hexagonal CuSnTi2 (space group P6_3/mmc, hexagonal) was studied in r2SCAN meta-GGA (remark: the magnetic order is undecided), where its largest atom-resolved magnetic moment equals 0.80 μB, its saturation magnetization equals 0.05 T, its unsigned degree of spin polarisation at E_F equals 8 % and its energy of the lowest non-ferromagnetic order relative to the ferromagnetic state equals -1 meV per magnetic atom.

Ba4LaTi5H6O9 (space group R3m) was studied in r2SCAN meta-GGA, where its K_0 equals 105 GPa.

Within PBEsol+DMFT at 600 K with a fixed double counting, paramagnetic, Ti6FeC7 (space group R-3) (double counting: fixed, bands: pbesol, kelvin: 600) is found to have a DMFT bandgap E_g in the PM phase of 0.0 eV, a DMFT mass enhancement 1/Z of 1.62, a DMFT Sommerfeld coefficient C_el/T per formula unit of 25.7 mJ/(mol K²), a largest screened local moment along one axis from paramagnetic DMFT of 0.85 μB and a largest single-axis instantaneous local moment from dynamical mean-field theory of 1.88 μB.

Within r2SCAN+rVV10, monoclinic F6SbSc (space group P2_1, monoclinic) is found to have a calculated smallest valence-to-conduction band separation at the same k-point of 4.97 eV.

Within r2SCAN+rVV10, orthorhombic O6SbScTi (space group Pbcn, orthorhombic) is found to have a volume per atom of 11 Å³/atom.

tetragonal Cu4O5W (space group P4_2/mcm, tetragonal) was studied in r2SCAN meta-GGA, where its calculated bandgap energy equals 0.0 eV.

orthorhombic Co3Mn (space group Immm, orthorhombic) was studied in r2SCAN meta-GGA, where its K_0 equals 182 GPa.

orthorhombic CuS2Y (space group Pnma, orthorhombic) was studied in r2SCAN meta-GGA, where its average voltage vs. Li down to 0.05 V equals 0.78 V, its lithium storage capacity with a lower cutoff voltage of 0.05 V equals 495 mAh/g and its volume expansion on discharge to 0.05 V vs. Li metal equals 63 %.

Within r2SCAN meta-GGA, triclinic B15BeFe8 (space group P1, triclinic) is found to have a volume per atom of 7 Å³/atom.

Within r2SCAN+rVV10, triclinic GeS7V2 (space group P1, triclinic) is found to have a volume per atom of 22 Å³/atom.

Within r2SCAN+DMFT at 600 K with a fixed double counting, paramagnetic, FeNiSi (space group Pnma) (double counting: fixed, bands: r2scan, kelvin: 600) is found to have a DMFT bandgap E_g in the PM phase of 0.0 eV, a largest screened local moment along one axis from paramagnetic DMFT of 0.87 μB and a largest single-axis instantaneous local moment from dynamical mean-field theory of 1.84 μB.

The (10-10) surface plane of trigonal Co5Ni (space group P-3m1, trigonal) was studied in r2SCAN meta-GGA, where its E_surf equals 2.6 J m-2.

Within r2SCAN meta-GGA, NiBe3P2 (space group Pn-3m) is found to have a ρ of 3.59 g/cm³, an energy relative to competing phases of 181 meV/atom, a cohesion energy of 4.01 eV atom⁻¹ and a DOS at E_F of 0.01 per eV per atom.

Within r2SCAN+rVV10, the (001) surface plane of orthorhombic IrNiTaTe2 (space group Pnma, orthorhombic) (spin-restricted) is found to have an E_surf of 0.2 J m-2.

monoclinic SiSrZr (space group P2_1/m, monoclinic) was studied in r2SCAN meta-GGA, where its volume per atom equals 29 Å³/atom.

Within r2SCAN+DMFT at 600 K with a fixed double counting, monoclinic CCr2N (space group C2/m, monoclinic) (double counting: fixed, bands: r2scan, kelvin: 600) is found to have a magnetic-ion contribution to the states at the poorer edge of the DMFT gap (0 if there is no gap or a wide band sets it) of 0.00 %.